Relaxed structures from a DFT study of interstitial Cu at the P core of the Lomer edge dislocation in InP (F-43m)

They can include metastable forms and reference structures, such as a clean host or a free molecule. Learned potentials proposed many of the starting structures, and made any amorphous part.

The defect in the dipole's cell (CuIn280P280, net moment 0.6 μB), relaxed in r2SCAN:
561
Lattice="20.6708 -20.9767 -2.0937 20.6722 20.9767 2.0832 0 0 16.707" pbc="T T T"
In 20.708 -18.762 -0.006
P 22.866 -17.259 -0.007
P 18.739 -17.202 -0.005
In 21.272 -12.774 -0.006
In 25.407 -12.809 -0.006
In 17.213 -12.648 -0.005
In 13.14 -12.444 -0.007
P 27.561 -11.354 -0.006
P 23.357 -11.264 -0.004
P 19.289 -11.203 -0.005
P 11.03 -11.092 -0.004
P 15.242 -11.091 -0.008
In 8.953 -6.915 -0.002
In 13.094 -6.917 -0.002
In 17.182 -6.841 0.004
In 21.229 -6.758 -0.003
In 25.387 -6.746 -0.003
In 29.603 -6.658 -0.007
In 33.809 -6.655 -0.008
P 11.026 -5.534 -0.003
P 6.936 -5.433 -0.003
P 15.115 -5.432 0
P 19.139 -5.253 0.037
P 23.256 -5.237 0.007
P 27.431 -5.177 -0.005
P 35.975 -5.173 -0.009
P 31.703 -5.066 -0.008
In 9.645 -1.226 -0.002
In 12.381 -1.22 0.002
In 1.571 -0.765 -0.001
In 5.723 -0.846 -0.002
In 16.287 -0.829 0.014
In 20.442 -0.726 0.019
In 24.696 -0.734 -0.003
In 38.705 -0.732 -0.011
In 28.969 -0.646 -0.007
In 34.434 -0.646 -0.008
P 20.236 -20.205 2.082
In 23.13 -15.786 2.082
In 19.012 -15.74 2.083
P 25.286 -14.315 2.081
P 21.12 -14.247 2.082
P 17.123 -14.08 2.083
In 19.303 -9.76 2.084
In 23.379 -9.764 2.084
In 27.563 -9.805 2.082
In 11.025 -9.691 2.085
In 15.22 -9.698 2.086
P 8.927 -8.321 2.086
P 13.127 -8.323 2.085
P 17.277 -8.26 2.088
P 25.464 -8.26 2.086
P 21.323 -8.225 2.087
P 29.628 -8.212 2.081
In 11.023 -4.126 2.086
In 7.062 -4.016 2.086
In 14.976 -4.014 2.089
In 18.89 -3.754 2.103
In 23.027 -3.734 2.084
In 27.279 -3.66 2.082
In 36.127 -3.658 2.079
In 31.705 -3.511 2.08
P 9.072 -2.579 2.086
P 12.972 -2.573 2.086
P 5.256 -2.279 2.087
P 16.783 -2.273 2.088
P 20.878 -2.218 2.074
P 25.052 -2.204 2.084
P 38.346 -2.203 2.078
P 29.371 -2.11 2.081
P 34.03 -2.109 2.08
In 8.505 2.007 2.087
In 13.527 2.021 2.09
In 4.216 2.182 2.087
In 17.825 2.198 2.092
In 22.011 2.216 2.082
In 26.102 2.258 2.083
In 37.296 2.255 2.078
In 29.923 2.759 2.082
In 33.477 2.758 2.079
P 11.023 3.211 2.087
P 6.464 3.611 2.087
P 15.579 3.617 2.086
P 19.855 3.72 2.083
P 23.982 3.771 2.08
P 27.815 4.073 2.081
P 35.584 4.073 2.078
P 31.7 4.474 2.079
In 8.953 8.008 2.086
In 13.104 8.015 2.087
In 17.323 8.179 2.086
In 21.455 8.211 2.085
In 25.514 8.333 2.085
In 29.592 8.531 2.08
P 11.027 9.606 2.086
P 15.167 9.628 2.086
P 19.371 9.719 2.084
P 23.439 9.777 2.083
P 27.491 9.881 2.082
In 25.53 14.146 2.082
In 17.361 14.245 2.085
In 21.517 14.239 2.083
P 19.482 15.754 2.083
P 23.593 15.75 2.082
In 20.708 -18.762 4.17
P 22.865 -17.258 4.17
P 18.739 -17.202 4.171
In 21.272 -12.775 4.171
In 25.406 -12.809 4.169
In 17.213 -12.649 4.171
In 13.134 -12.45 4.173
P 27.561 -11.355 4.169
P 23.357 -11.265 4.17
P 19.29 -11.205 4.171
P 11.027 -11.094 4.174
P 15.236 -11.101 4.172
In 8.952 -6.916 4.175
In 13.093 -6.918 4.173
In 17.188 -6.833 4.172
In 21.212 -6.74 4.171
In 25.372 -6.734 4.169
In 29.598 -6.655 4.168
In 33.807 -6.654 4.168
P 11.025 -5.535 4.174
P 6.935 -5.434 4.175
P 15.113 -5.435 4.173
P 19.13 -5.232 4.172
P 23.243 -5.221 4.171
P 27.425 -5.175 4.17
P 35.974 -5.173 4.167
P 31.7 -5.066 4.168
In 9.649 -1.226 4.173
In 12.387 -1.221 4.174
In 1.571 -0.764 4.176
In 5.724 -0.846 4.175
In 16.308 -0.834 4.173
In 20.474 -0.756 4.172
In 24.694 -0.729 4.171
In 38.705 -0.732 4.166
In 28.969 -0.645 4.169
In 34.434 -0.646 4.168
P 7.936 0.617 4.174
P 14.102 0.623 4.173
P 3.757 0.739 4.176
P 18.285 0.741 4.172
P 22.485 0.77 4.171
P 26.699 0.838 4.17
P 36.698 0.838 4.167
P 30.583 1.38 4.17
P 32.816 1.378 4.167
In 11.025 4.808 4.174
In 6.66 5.102 4.175
In 15.39 5.113 4.173
In 19.594 5.198 4.173
In 23.71 5.236 4.171
In 27.703 5.508 4.17
In 35.695 5.507 4.166
In 31.701 5.827 4.167
P 8.925 6.442 4.174
P 13.126 6.446 4.173
P 17.438 6.666 4.173
P 21.605 6.732 4.171
P 25.6 6.893 4.171
P 29.595 7.138 4.168
P 33.806 7.14 4.165
In 11.031 11.169 4.174
In 15.172 11.18 4.174
In 19.354 11.223 4.172
In 23.423 11.226 4.171
In 27.502 11.286 4.17
P 17.267 12.724 4.173
P 25.449 12.725 4.17
P 13.102 12.766 4.174
P 21.406 12.76 4.171
In 19.703 17.241 4.172
In 23.819 17.213 4.17
P 21.839 18.759 4.171
In 18.891 -3.754 6.242
P 20.236 -20.205 6.259
In 23.13 -15.786 6.258
In 19.012 -15.74 6.26
P 25.286 -14.315 6.257
P 21.12 -14.246 6.26
P 17.123 -14.08 6.26
In 19.303 -9.759 6.258
In 23.379 -9.764 6.256
In 27.563 -9.805 6.255
In 11.025 -9.691 6.262
In 15.219 -9.698 6.259
P 8.926 -8.322 6.262
P 13.127 -8.323 6.261
P 17.277 -8.26 6.255
P 25.464 -8.26 6.253
P 21.323 -8.225 6.254
P 29.628 -8.212 6.256
In 11.023 -4.126 6.261
In 7.062 -4.017 6.263
In 14.976 -4.014 6.256
In 23.026 -3.734 6.258
In 27.279 -3.659 6.257
In 36.127 -3.658 6.256
In 31.705 -3.511 6.257
P 9.072 -2.579 6.261
P 12.972 -2.573 6.261
P 5.256 -2.279 6.263
P 16.783 -2.273 6.258
P 20.879 -2.217 6.268
P 25.052 -2.204 6.258
P 38.345 -2.203 6.255
P 29.371 -2.11 6.257
P 34.03 -2.109 6.256
In 8.505 2.007 6.262
In 13.528 2.02 6.257
In 4.216 2.182 6.264
In 17.826 2.198 6.252
In 22.012 2.215 6.262
In 26.102 2.258 6.258
In 37.296 2.256 6.255
In 29.924 2.761 6.258
In 33.477 2.759 6.255
P 11.023 3.211 6.261
P 6.464 3.611 6.263
P 15.579 3.617 6.26
P 19.856 3.719 6.262
P 23.982 3.77 6.262
P 27.815 4.074 6.259
P 35.584 4.074 6.255
P 31.701 4.476 6.257
In 8.953 8.007 6.262
In 13.104 8.015 6.26
In 17.323 8.178 6.26
In 21.455 8.211 6.258
In 25.513 8.333 6.256
In 29.589 8.53 6.257
P 11.027 9.605 6.262
P 15.166 9.628 6.261
P 19.371 9.719 6.26
P 23.438 9.777 6.258
P 27.49 9.88 6.257
In 25.528 14.146 6.258
In 17.36 14.245 6.261
In 21.516 14.239 6.26
P 19.482 15.754 6.26
P 23.593 15.75 6.259
In 20.709 -18.762 8.347
P 22.866 -17.259 8.347
P 18.74 -17.202 8.348
In 21.272 -12.774 8.348
In 25.407 -12.809 8.345
In 17.213 -12.648 8.348
P 27.561 -11.354 8.344
P 23.357 -11.264 8.344
P 19.289 -11.203 8.348
In 13.094 -6.917 8.348
In 17.183 -6.84 8.339
In 21.228 -6.757 8.344
In 25.386 -6.746 8.342
In 29.603 -6.658 8.344
In 33.809 -6.655 8.345
P 11.026 -5.534 8.35
P 15.115 -5.432 8.345
P 19.139 -5.252 8.308
P 23.256 -5.237 8.335
P 27.431 -5.177 8.344
P 35.975 -5.174 8.344
P 31.703 -5.066 8.345
In 9.644 -1.226 8.349
In 12.381 -1.22 8.345
In 16.288 -0.828 8.332
In 20.441 -0.73 8.328
In 24.695 -0.734 8.345
In 38.705 -0.732 8.343
In 28.969 -0.646 8.345
In 34.434 -0.646 8.344
P 14.092 0.628 8.347
P 26.696 0.838 8.347
P 36.698 0.838 8.343
P 30.582 1.38 8.346
P 32.816 1.378 8.344
In 11.025 4.806 8.35
In 15.386 5.118 8.343
In 19.593 5.204 8.344
In 23.715 5.249 8.343
In 27.704 5.509 8.347
In 35.696 5.507 8.344
In 31.701 5.827 8.347
P 13.123 6.448 8.348
P 17.437 6.669 8.348
P 21.605 6.736 8.347
P 25.606 6.901 8.346
P 29.596 7.138 8.347
P 33.806 7.14 8.348
In 11.031 11.169 8.35
In 15.172 11.18 8.35
In 19.354 11.223 8.348
In 23.423 11.225 8.347
In 27.501 11.284 8.346
P 17.267 12.724 8.349
P 25.448 12.724 8.347
P 21.406 12.759 8.348
In 19.703 17.241 8.349
In 23.819 17.213 8.347
P 21.839 18.759 8.348
In 13.14 -12.444 8.352
P 11.03 -11.092 8.352
P 15.242 -11.091 8.353
In 8.953 -6.916 8.351
P 6.936 -5.433 8.351
In 1.571 -0.764 8.353
In 5.723 -0.846 8.351
P 7.935 0.619 8.351
P 3.756 0.739 8.352
P 18.263 0.751 8.352
P 22.476 0.76 8.359
In 6.66 5.102 8.351
P 8.926 6.441 8.351
P 13.102 12.766 8.35
In 18.833 -3.762 10.325
P 20.236 -20.205 10.436
In 23.131 -15.786 10.435
In 19.012 -15.741 10.437
P 25.286 -14.314 10.434
P 21.12 -14.247 10.436
P 17.124 -14.08 10.436
In 19.307 -9.763 10.437
In 23.385 -9.77 10.434
In 27.567 -9.807 10.433
In 11.029 -9.688 10.439
In 15.23 -9.687 10.441
P 8.93 -8.321 10.44
P 13.133 -8.319 10.438
P 25.468 -8.263 10.432
P 17.292 -8.241 10.44
P 21.328 -8.231 10.431
P 29.63 -8.213 10.433
In 11.022 -4.127 10.438
In 7.062 -4.017 10.44
In 14.966 -4.01 10.426
In 23.073 -3.766 10.423
In 27.294 -3.665 10.433
In 36.129 -3.659 10.432
In 31.71 -3.512 10.433
P 9.072 -2.578 10.438
P 12.966 -2.568 10.436
P 5.257 -2.279 10.44
P 16.768 -2.259 10.425
P 25.068 -2.207 10.433
P 38.347 -2.203 10.431
P 29.378 -2.109 10.433
P 34.032 -2.109 10.433
In 8.506 2.007 10.439
In 13.527 2.018 10.437
In 4.217 2.182 10.441
In 17.809 2.225 10.422
In 22.016 2.243 10.423
In 26.102 2.259 10.434
In 37.297 2.255 10.432
In 29.924 2.759 10.435
In 33.477 2.758 10.432
P 11.024 3.21 10.439
P 6.464 3.611 10.44
P 15.568 3.628 10.435
P 19.852 3.728 10.436
P 23.991 3.785 10.433
P 27.816 4.074 10.436
P 35.585 4.073 10.432
P 31.701 4.474 10.434
In 8.953 8.008 10.438
In 13.104 8.015 10.437
In 17.322 8.179 10.437
In 21.455 8.212 10.435
In 25.514 8.334 10.436
In 29.592 8.531 10.435
P 11.027 9.606 10.438
P 15.166 9.628 10.438
P 19.371 9.719 10.437
P 23.439 9.777 10.436
P 27.491 9.881 10.435
In 25.529 14.146 10.435
In 17.361 14.245 10.438
In 21.517 14.239 10.437
P 23.593 15.75 10.436
P 19.482 15.754 10.437
P 20.912 -2.23 10.46
In 20.709 -18.762 12.524
P 22.866 -17.258 12.523
P 18.74 -17.202 12.525
In 21.274 -12.776 12.524
In 25.408 -12.81 12.523
In 17.213 -12.65 12.525
In 13.139 -12.445 12.526
P 27.563 -11.355 12.522
P 23.358 -11.266 12.524
P 19.291 -11.205 12.525
P 11.03 -11.092 12.527
P 15.243 -11.093 12.526
In 8.955 -6.916 12.528
In 13.097 -6.915 12.526
In 17.164 -6.826 12.526
In 21.225 -6.773 12.524
In 25.392 -6.75 12.522
In 29.606 -6.66 12.522
In 33.81 -6.655 12.522
P 11.028 -5.533 12.527
P 6.937 -5.434 12.528
P 15.111 -5.41 12.526
P 19.154 -5.205 12.529
P 23.257 -5.244 12.524
P 27.435 -5.178 12.523
P 35.976 -5.174 12.521
P 31.704 -5.067 12.522
Cu 20.405 -3.225 12.528
In 9.645 -1.227 12.527
In 12.382 -1.22 12.527
In 1.571 -0.765 12.529
In 5.724 -0.846 12.528
In 16.301 -0.839 12.527
In 24.709 -0.745 12.524
In 38.706 -0.732 12.52
In 20.449 -0.57 12.527
In 28.972 -0.647 12.522
In 34.435 -0.646 12.521
P 7.936 0.618 12.528
P 14.1 0.623 12.527
P 3.757 0.739 12.529
P 18.235 0.787 12.525
P 22.522 0.811 12.525
P 26.698 0.839 12.524
P 36.699 0.838 12.52
P 30.584 1.379 12.524
P 32.817 1.378 12.521
In 11.025 4.807 12.527
In 6.66 5.102 12.528
In 15.386 5.12 12.526
In 19.592 5.207 12.526
In 23.713 5.247 12.524
In 27.704 5.509 12.524
In 35.696 5.506 12.52
In 31.702 5.827 12.522
P 8.926 6.442 12.527
P 13.122 6.449 12.527
P 17.436 6.67 12.526
P 21.605 6.736 12.525
P 25.605 6.9 12.524
P 29.597 7.138 12.523
P 33.807 7.139 12.522
In 11.033 11.168 12.527
In 15.173 11.18 12.527
In 19.355 11.223 12.526
In 23.424 11.225 12.524
In 27.504 11.285 12.524
P 17.268 12.723 12.526
P 25.45 12.724 12.524
P 13.103 12.766 12.527
P 21.407 12.759 12.525
In 19.704 17.241 12.525
In 23.82 17.213 12.524
P 21.839 18.759 12.524
P 20.236 -20.205 14.613
In 23.131 -15.786 14.612
In 19.012 -15.741 14.613
P 25.287 -14.314 14.612
P 21.12 -14.247 14.613
P 17.124 -14.08 14.614
In 19.307 -9.763 14.613
In 23.385 -9.77 14.613
In 27.566 -9.807 14.611
In 11.029 -9.688 14.615
In 15.23 -9.687 14.611
P 8.929 -8.321 14.616
P 13.133 -8.319 14.614
P 25.468 -8.263 14.614
P 17.292 -8.242 14.611
P 21.327 -8.231 14.617
P 29.63 -8.213 14.611
In 11.021 -4.126 14.616
In 7.062 -4.016 14.616
In 14.965 -4.011 14.626
In 23.074 -3.767 14.626
In 27.294 -3.666 14.613
In 36.129 -3.659 14.609
In 31.709 -3.512 14.61
P 9.072 -2.578 14.616
P 12.966 -2.567 14.617
P 5.257 -2.279 14.617
P 16.766 -2.26 14.629
P 20.914 -2.228 14.594
P 25.068 -2.206 14.615
P 38.347 -2.203 14.608
P 29.377 -2.109 14.611
P 34.032 -2.109 14.61
In 8.506 2.007 14.616
In 13.527 2.018 14.616
In 4.217 2.182 14.618
In 17.809 2.225 14.628
In 22.016 2.244 14.626
In 26.103 2.258 14.613
In 37.297 2.255 14.609
In 29.925 2.759 14.612
In 33.478 2.758 14.609
P 11.023 3.21 14.615
P 6.464 3.612 14.617
P 15.568 3.628 14.618
P 19.852 3.728 14.616
P 23.992 3.786 14.616
P 27.816 4.074 14.612
P 35.585 4.073 14.609
P 31.701 4.474 14.61
In 8.954 8.007 14.616
In 13.105 8.015 14.616
In 17.323 8.179 14.616
In 21.455 8.212 14.614
In 25.515 8.334 14.613
In 29.592 8.531 14.611
P 11.027 9.605 14.616
P 15.167 9.628 14.616
P 19.371 9.719 14.614
P 23.439 9.778 14.613
P 27.492 9.881 14.612
In 25.53 14.145 14.612
In 17.361 14.245 14.615
In 21.518 14.239 14.614
P 23.594 15.75 14.612
P 19.483 15.754 14.614
In 18.836 -3.757 14.733
P 7.935 0.619 16.705
P 14.092 0.628 16.707
P 3.757 0.739 16.706
P 18.262 0.751 16.699
P 22.477 0.762 16.691
P 26.696 0.838 16.7
P 36.698 0.838 16.697
P 30.582 1.379 16.7
P 32.816 1.377 16.698
In 11.026 4.806 16.705
In 6.66 5.102 16.705
In 15.386 5.118 16.709
In 19.593 5.205 16.708
In 23.715 5.249 16.706
In 27.704 5.508 16.701
In 35.696 5.506 16.697
In 31.702 5.827 16.698
P 8.926 6.441 16.705
P 13.123 6.449 16.705
P 17.437 6.669 16.704
P 21.606 6.736 16.703
P 25.607 6.901 16.703
P 29.597 7.138 16.699
P 33.807 7.139 16.697
In 11.033 11.168 16.705
In 15.173 11.18 16.704
In 19.355 11.223 16.703
In 23.424 11.225 16.702
In 27.504 11.285 16.701
P 17.268 12.723 16.703
P 25.45 12.724 16.701
P 13.103 12.766 16.704
P 21.407 12.759 16.702
In 19.704 17.241 16.702
In 23.82 17.213 16.701
P 21.839 18.759 16.701
